Simulation summary

We ran DFT (r2SCAN) on 27R-SiC (R3m) and found that its average electron effective mass is 0.39 mₑ. As measured, SiC (phase not stated) has an electron mass of 0.6 m_e (mean value).